Simulation summary

According to r2SCAN, hexagonal O11 Sb4 Sr1 (P6_322, hexagonal) (temperature: 300) has a κL along c at 300 K (r2SCAN-BTE) of 11.04 W/m·K.
According to r2SCAN+rVV10, BaSn3S4 (P21/c) (temperature: 300) has a κL along c at 300 K (r2SCAN-BTE) of 0.74 W/m·K.
According to r2SCAN, La2ZrO5 (Pnma) (temperature: 300) has a κL along c at 300 K (r2SCAN-BTE) of 3.60 W/m·K.
At the r2SCAN level, tetragonal ordered Hg0.25Zn0.75Te (I-42m, tetragonal) (temperature: 300) shows a κL along c at 300 K (r2SCAN-BTE) of 2.61 W/m·K and a r2SCAN isotope effect P = (κ_pure − κ_nat)/κ_nat on the lattice thermal conductivity at 300 K of 1.4 %.
At the r2SCAN+rVV10 level, orthorhombic Be2 Mg1 Se3 (Cmc2_1, orthorhombic) (temperature: 300) shows a κL along c at 300 K (r2SCAN-BTE) of 20.75 W/m·K.
According to r2SCAN+rVV10, orthorhombic ordered Mg0.5Zn0.5S (Pna2_1, orthorhombic) (temperature: 300) has a κL along c at 300 K (r2SCAN-BTE) of 13.45 W/m·K.
According to r2SCAN+rVV10, rhombohedral ordered RuSe0.5S1.5 (R-3, rhombohedral) (temperature: 300) has a κL along c at 300 K (r2SCAN-BTE) of 17.00 W/m·K.
At the r2SCAN level, trigonal ordered Mg0.2Zn0.8Se (P3m1, trigonal) shows a κL along c at 300 K (r2SCAN-BTE) of 9.01 W/m·K.
According to r2SCAN+rVV10, orthorhombic Bi1 In1 S3 (Pnma, orthorhombic) (temperature: 300) has a κL along c at 300 K (r2SCAN-BTE) of 0.92 W/m·K.
At the r2SCAN level, Cu2ZnGeTeS3 (P1) (temperature: 300) shows a κL along c at 300 K (r2SCAN-BTE) of 6.61 W/m·K.
According to r2SCAN, orthorhombic Al2 Ge1 N4 Zn1 (Pmn2_1, orthorhombic) (temperature: 300) has a κL along c at 300 K (r2SCAN-BTE) of 73.34 W/m·K.
According to r2SCAN, cubic F8 Li2 Zn3 (P4_332, cubic) (temperature: 300) has a κL along c at 300 K (r2SCAN-BTE) of 2.70 W/m·K.
According to r2SCAN, monoclinic As4 Ga4 Hg1 S1 (Cm, monoclinic) (temperature: 300) has a κL along c at 300 K (r2SCAN-BTE) of 3.47 W/m·K.
At the r2SCAN+rVV10 level, chalcopyrite copper gallium telluride (temperature: 300) shows a κL along c at 300 K (r2SCAN-BTE) of 13.07 W/m·K. As measured, CuGaTe2 (I-42d) has a thermal conductivity of 0.064 W/(cm K) (chalcopyrite).
At the r2SCAN level, forsterite (magnesium orthosilicate) (temperature: 300) shows a κL along c at 300 K (r2SCAN-BTE) of 13.83 W/m·K. In the lab, it shows a thermal conductivity of 5.12 W/(m K) (forsterite, average over directions).
According to r2SCAN, tetragonal yttrium orthovanadate (I4_1/amd, tetragonal) (temperature: 300) has a κL along c at 300 K (r2SCAN-BTE) of 11.56 W/m·K. In experiments on it, the thermal conductivity is 9.5 W/(m K) (single crystal, along c, undoped, approximate literature average).
According to r2SCAN+rVV10, ScInTe3 (R3m) (temperature: 300) has a κL along c at 300 K (r2SCAN-BTE) of 1.38 W/m·K.
According to r2SCAN, triclinic Cu2 S2 Si1 Te2 Zn1 (P1, triclinic) (temperature: 300) has a κL along c at 300 K (r2SCAN-BTE) of 5.86 W/m·K.
According to r2SCAN+rVV10, tetragonal ordered MgTe0.8S0.2 (I-4, tetragonal) (temperature: 300) has a κL along c at 300 K (r2SCAN-BTE) of 7.05 W/m·K.
According to r2SCAN+rVV10, orthorhombic ordered Mg0.75Zn0.25S (Pmn2_1, orthorhombic) (temperature: 300) has a κL along c at 300 K (r2SCAN-BTE) of 14.33 W/m·K.
According to r2SCAN, cubic ordered Hg0.25Cd0.75Te (P-43m, cubic) (temperature: 300) has a κL along c at 300 K (r2SCAN-BTE) of 1.46 W/m·K.
At the r2SCAN+rVV10 level, rhombohedral Ba1 Pb3 Te4 (R-3m, rhombohedral) (temperature: 300) shows a κL along c at 300 K (r2SCAN-BTE) of 0.83 W/m·K.
According to r2SCAN+rVV10, monoclinic Ba1 S1 Se2 (P2_1, monoclinic) (temperature: 300) has a κL along c at 300 K (r2SCAN-BTE) of 1.63 W/m·K.
At the r2SCAN+rVV10 level, MgCdZn2Te4 (I-4) (temperature: 300) shows a κL along c at 300 K (r2SCAN-BTE) of 6.46 W/m·K.